DFT results

Crystal  Symmetry  Theory  Formation energy per atom [eV/atom]
rhombohedral Nb2CS2  R-3m  DFT-r2SCAN  -1.0
shandite-type Ni3In2S2  -  DFT-r2SCAN  -0.5
monoclinic CuMgHg2GaTe5  C2  DFT-r2SCAN  -0.4
orthorhombic K2HfSi3O9·H2O  P2_12_12_1  DFT-r2SCAN  -2.7
trigonal Sr2LaTi3O9  P-3c1  DFT-r2SCAN  -3.5
CaInO2  P4/mmm  DFT-r2SCAN  -2.1
PbBi2MgTi2O9  P3c1  HSEsol  -2.2
monoclinic Ca2Zr7O16  C2/m  DFT-r2SCAN  -3.6